Calculated properties

r2SCAN+rVV10 with HSE06 band edges run on MoTe2 (0001) (P63/mmc)/ZrO2 (111) (Fm-3m) heterointerface finished: VBM of MoTe2 relative to ZrO2 = 2.21 eV, CBM of MoTe2 relative to ZrO2 = -1.58 eV
r2SCAN+rVV10 with HSE06 band edges run on HgIn (11-20) (R-3m) on top of Si2CN4 (100) (Aea2) (remark: this method failed a lab check: a barrier's change between two metals on one substrate) finished: n-type SBH = 3.40 eV, p-type SBH = 2.37 eV
r2SCAN+rVV10 run on SiGe (110) (F-43m)/BeTe (110) (F-43m) heterointerface (remark: not checked against measurements) finished: VBM of SiGe relative to BeTe = 0.67 eV, CBM of SiGe relative to BeTe = -0.68 eV
HSE06 with spin–orbit coupling run on interface of Ge0.9375Sn0.0625 with Si0.5625Ge0.4375, strained to Ge (001) finished: CBM of Si0.5625Ge0.4375 relative to Ge0.9375Sn0.0625 = -0.354 eV, VBM of Ge0.9375Sn0.0625 relative to Si0.5625Ge0.4375 = 0.448 eV, computed bandgap of Ge0.9375Sn0.0625 = 0.546 eV, computed bandgap of Si0.5625Ge0.4375 = 0.640 eV
r2SCAN+rVV10 run on Ir3Si (101) (I4/mcm)/LiTa3O8 (010) (C2/c) stack (remark: this method failed a lab check: work of separation) finished: work per unit area to separate the interface into two free surfaces = 1.63 J m⁻²
r2SCAN+rVV10 with HSE06 band edges run on ZrSiO4 (100) (I41/amd)/KAuO2 (011) (Pmmm) heterointerface finished: VBM of ZrSiO4 relative to KAuO2 = -1.19 eV, CBM of ZrSiO4 relative to KAuO2 = 2.40 eV
r2SCAN+rVV10 run on RuO2 (110) (P42/mnm)/Rb2ZnCl4 (010) (Pnma) stack (remark: this method failed a lab check: work of separation) finished: work per unit area to separate the interface into two free surfaces = 0.68 J m⁻²
r2SCAN with HSE06 band edges run on HfH2/3C-SiC (001) contact (remark: this method failed its lab check) finished: n-type SBH = 0.40 eV, p-type SBH = 1.83 eV